Computed values

When HfCl4 adsorbed on a full inhibitor layer of iodoethane (bound by EtI → C2H5* + I*; 2.7 per nm²), less one molecule per cell, on bare Cu(111) slab (1.48 nm² cell, gas at 10 Pa) is calculated with transition-state theory on rev-vdW-DF2//r²SCAN+rVV10 (remark: not checked against measurements; with estimated vibrations), the log10(equilibrium coverage) of the molecularly adsorbed species at 250 °C, as a fraction of sites and with reactions neglected is -4.1.
We ran transition-state theory on optB88-vdW//r²SCAN+rVV10 on tetrakis(dimethylamido)molybdenum adsorbed on a full inhibitor layer of (dimethylamino)trimethylsilane (bound by SiMe3(NMe2) + H* → SiC3H9* + C2H7N; 2.8 per nm²) on amorphous SiO₂ with 4.1 OH per 100 Å² of surface (1.45 nm² cell, gas at 10 Pa) (remark: not checked against measurements; one patch of a glass that a learned potential made; the slab has a lower form; with estimated vibrations) and found that its log10(equilibrium coverage) of the molecularly adsorbed species at 250 °C, as a fraction of sites and with reactions neglected is -8.1.
When MoF6 adsorbed on a full inhibitor layer of 3-hexyne (bound by hexyne → C6H9* + ½ H2; 3.4 per nm²) on bare W(110) slab (1.48 nm² cell, gas at 10 Pa) is calculated with transition-state theory on rev-vdW-DF2//r²SCAN+rVV10 (remark: not checked against measurements; each molecule is taken to wait as the bound ion; the adsorbed precursor is ionized, so this holds only at about one per cell; with estimated vibrations), the log10(equilibrium coverage) of the molecularly adsorbed species at 400 °C, as a fraction of sites and with reactions neglected is -4.0.
When bis(ethylbenzene)molybdenum adsorbed on a full inhibitor layer of (dimethylamino)trimethylsilane (bound by SiMe3(NMe2) + H* → SiC3H9* + C2H7N; 2.7 per nm²) on amorphous Al₂O₃ with 7.2 OH per 100 Å² of surface (1.11 nm² cell, gas at 10 Pa) is calculated with transition-state theory on optB88-vdW//r²SCAN+rVV10 (remark: not checked against measurements; crowded by its periodic images; one patch of a glass that a learned potential made; the slab has a lower form; with estimated vibrations), the log10(equilibrium coverage) of the molecularly adsorbed species at 250 °C, as a fraction of sites and with reactions neglected is -4.2.
When tetrakis(tert-butoxo)hafnium adsorbed on a full inhibitor layer of butanal (bound by butanal → C4H8O*; 0.9 per nm²) on amorphous Si₃N₄ film surface with NH₂ and NH site densities of 4.3 and 4.3 nm⁻², respectively (1.16 nm² cell, gas at 10 Pa) is calculated with transition-state theory on optB88-vdW//r²SCAN+rVV10 (remark: not checked against measurements; crowded by its periodic images; one patch of a glass that a learned potential made; the slab has a lower form; with estimated vibrations), the log10(equilibrium coverage) of the molecularly adsorbed species at 250 °C, as a fraction of sites and with reactions neglected is -0.3.
We ran transition-state theory on rev-vdW-DF2//r²SCAN+rVV10 on MoCl5 adsorbed on a full inhibitor layer of butanal (bound by butanal → C4H7O* + ½ H2; 5.6 per nm²) on clean TiN(100) surface (1.78 nm² cell, gas at 10 Pa) (remark: not checked against measurements; each molecule is taken to wait as the bound ion; the adsorbed precursor is ionized, so this holds only at about one per cell; with estimated vibrations) and found that its log10(equilibrium coverage) of the molecularly adsorbed species at 400 °C, as a fraction of sites and with reactions neglected is -5.9.
When tris(dimethylamino)silane adsorbed on a full inhibitor layer of (dimethylamino)trimethylsilane (bound by SiMe3(NMe2) → SiC5H14N* + ½ H2; 1.9 per nm²), less one molecule per cell, on bare Ru(0001) slab (1.57 nm² cell, gas at 10 Pa) is calculated with transition-state theory on rev-vdW-DF2//r²SCAN+rVV10 (remark: not checked against measurements; with estimated vibrations), the log10(equilibrium coverage) of the molecularly adsorbed species at 250 °C, as a fraction of sites and with reactions neglected is -4.8.
When HfCl4 adsorbed on a full inhibitor layer of trimethoxy(propyl)silane (bound by Si(nPr)(OMe)3 + H* → SiC5H13O2* + CH4O; 2.3 per nm²) on hydroxylated m-ZrO₂(1̄11) slab carrying 4.5 bridging OH per nm² (1.33 nm² cell, gas at 10 Pa) is calculated with transition-state theory on optB88-vdW//r²SCAN+rVV10 (remark: not checked against measurements; with estimated vibrations), the log10(equilibrium coverage) of the molecularly adsorbed species at 250 °C, as a fraction of sites and with reactions neglected is -9.1.
When tricarbonyl(trimethylenemethane)ruthenium adsorbed on a full inhibitor layer of butanethiol (bound by BuSH → C4H9S* + ½ H2; 5.9 per nm²), less one molecule per cell, on bare Mo(110) slab (1.54 nm² cell, gas at 10 Pa) is calculated with transition-state theory on r²SCAN+rVV10 (remark: not checked against measurements; with estimated vibrations), the log10(equilibrium coverage) of the molecularly adsorbed species at 250 °C, as a fraction of sites and with reactions neglected is -11.2.
We ran transition-state theory on optB88-vdW//r²SCAN+rVV10 on H2 adsorbed on Cu2O(100) with 5.6 bridging OH per nm² (a model of copper's native oxide) (1.43 nm² cell, gas at 10 Pa) (remark: not checked against measurements) and found that its log10(equilibrium coverage) of the molecularly adsorbed species at 250 °C, as a fraction of sites and with reactions neglected is -7.0.
When bis(ethylcyclopentadienyl)ruthenium adsorbed on a full inhibitor layer of ethanol (bound by EtOH + OH* → C2H5O* + H2O; 4.7 per nm²), less one molecule per cell, on amorphous Ta2O5 with 4.7 OH per nm² (1.27 nm² cell, gas at 10 Pa) is calculated with transition-state theory on HSE06-D3(BJ)//r²SCAN+rVV10 (remark: not checked against measurements; one patch of a glass that a learned potential made; the slab has a lower form; with estimated vibrations), the log10(equilibrium coverage) of the molecularly adsorbed species at 250 °C, as a fraction of sites and with reactions neglected is -6.2.
We ran transition-state theory on optB88-vdW//r²SCAN+rVV10 on HfCl4 adsorbed on a full inhibitor layer of ethanol (bound by EtOH → C2H5O* + ½ H2; 4.2 per nm²), less one molecule per cell, on bare Pt(111) slab (1.67 nm² cell, gas at 10 Pa) (remark: not checked against measurements; with estimated vibrations) and found that its log10(equilibrium coverage) of the molecularly adsorbed species at 250 °C, as a fraction of sites and with reactions neglected is 0.0.
When tricarbonyl(trimethylenemethane)ruthenium adsorbed on a full inhibitor layer of aniline (bound by aniline → C6H6N* + H*; 4.5 per nm²), less one molecule per cell, on bare C54-TiSi2(001) (1.57 nm² cell, gas at 10 Pa) is calculated with transition-state theory on rev-vdW-DF2//r²SCAN+rVV10 (remark: not checked against measurements; the slab has a lower form; with estimated vibrations), the log10(equilibrium coverage) of the molecularly adsorbed species at 250 °C, as a fraction of sites and with reactions neglected is -9.0.
When tetrakis(tert-butoxo)hafnium adsorbed on a full inhibitor layer of butanethiol (bound by BuSH + OH* → C4H9S* + H2O; 3.3 per nm²) on amorphous HfO₂ with 6.7 OH per 100 Å² of surface (1.19 nm² cell, gas at 10 Pa) is calculated with transition-state theory on r²SCAN+rVV10 (remark: not checked against measurements; crowded by its periodic images; one patch of a glass that a learned potential made; with estimated vibrations), the log10(equilibrium coverage) of the molecularly adsorbed species at 250 °C, as a fraction of sites and with reactions neglected is -7.7.
We ran transition-state theory on HSE06-D3(BJ)//r²SCAN+rVV10 on butanal adsorbed on AlN(0001) with θ(NH₂) = 0.75 and θ(NH₃) = 0.25 per top-layer Al atom (1.00 nm² cell, gas at 10 Pa) (remark: not checked against measurements; a lower, reacted state exists; the polar slab has an unscreened field) and found that its log10(equilibrium coverage) of the molecularly adsorbed species at 250 °C, as a fraction of sites and with reactions neglected is -8.6.